Ga2Al2PAs3 in R3m by DFT (r2SCAN) => lowest zone-center optical phonon frequency (negative if imaginary) 58.93 cm-1